Simulation summary

r2SCAN+rVV10//rev-vdW-DF2 gives the reaction Mo((CH3)3CN)2(N(CH3)2)2* → Mo((CH3)3CN)(N(CH3)2)2* + (CH3)3CN* on Mo(110) precovered with 9.1 O per nm² (periodic surface cell of 1.75 square nanometres) (remark: the same calculation in rev-vdW-DF2 missed its lab check on clean surfaces' barriers; the clean surface's cell may differ in width) a change in apparent activation energy relative to the clean surface, both measured from the gas phase of 1.64 eV. optB88-vdW//rev-vdW-DF2 predicts that the reaction Ru(dmbd)(CO)3* + O* → Ru(CH3C(CH)C(CH2)CH3)(CO)3* + OH* on Ru(0001) precovered with 5.0 O per nm² (1.59 nm² cell, dmbd: 2,3-dimethylbutadiene) (remark: the same calculation in rev-vdW-DF2 missed its lab check on clean surfaces' barriers; the clean surface's cell may differ in width) has a change in apparent activation energy relative to the clean surface, both measured from the gas phase of 0.87 eV. RPBE//rev-vdW-DF2 gives the elementary reaction SiH3Cl* → SiH3* + Cl* on Si-terminated MoSi2(112) (tetragonal phase) at a preadsorbed Si coverage of 16.9 nm⁻² (periodic surface cell of 1.24 square nanometres) (remark: the layer has a lower arrangement that the search missed; the surface itself rearranges; counts from the reactant's rearranged layer; it binds differently on the clean surface) a change in apparent activation energy relative to the clean surface, both measured from the gas phase of 0.30 eV. RPBE//rev-vdW-DF2 predicts that the reaction RhCp(CO)2* → RhCp(CO)* + CO* on Rh(111) precovered with 1.3 (Cp) per nm² (periodic surface cell of 1.57 square nanometres) (remark: the clean surface's value is doubtful) has a change in apparent activation energy relative to the clean surface, both measured from the gas phase of 0.15 eV. r2SCAN+rVV10//rev-vdW-DF2 gives the reaction Cu(acac)2* → Cu(CH3C(O)CHC(CH2)O)(acac)* + H* on Al-terminated θ-CuAl2(001) precovered with 5.5 C2H5 per nm² (1.83 nm² cell, acac: acetylacetonate) (remark: the same calculation in rev-vdW-DF2 missed its lab check on clean surfaces' barriers; the surface itself rearranges; the layer rearranges into a higher form than its reference, and a lower one may exist; it binds differently on the clean surface) a change in apparent activation energy relative to the clean surface, both measured from the gas phase of 3.63 eV. rev-vdW-DF2 predicts that the reaction Ir(EtCp)(cod)* → Ir(cyclo[CCH2CH2CHCHCH2CH2CH])(EtCp)* + H* on Ir(111) precovered with 0.6 (EtCp) per nm² (1.61 nm² cell, cod: 1,5-cyclooctadiene) (remark: this method missed its lab check on clean surfaces' barriers; it binds differently on the clean surface) has a change in apparent activation energy relative to the clean surface, both measured from the gas phase of 0.13 eV.